Calculated properties

Q: What does vdW-DF2 give for CaF2-type nickel disilicide (uniaxial strain ∥ [110]: +3%) (remark: without LO-TO splitting)?
A: The maximum zone-center phonon frequency (no LO-TO splitting) is 279 1/cm.